Simulation summary

We ran r2SCAN+rVV10 on a shorted capacitor of polar (Pca21) Hf0.5Zr0.5O2 (001) on Ti-ended TiN(111) and under Ta(110) (8 cation planes thick, ordered alloy, rock-salt TiN and bcc Ta strained to fit the film, abrupt single-domain model, polarization counted from cubic fluorite, polarized toward the top interface, at the interface that the polarization points away from) (remark: not checked against measurements) and found that its area-normalised count of contacts from film hafnium to electrode titanium is 13.9 per nm², its d_min(Hf_film–Ti_electrode) is 2.95 Å and its average Hf(film)–Ti(electrode) bond length is 3.47 Å.